Computed values

Crystal & Symmetry & Method & Binding energy of the lowest direct exciton [eV] & Refractive index at 589 nm with excitons \\
\hline
ZnCN$_2$ & C2/m, #12 & G0W0+BSE & 0.497 & 2.163 \\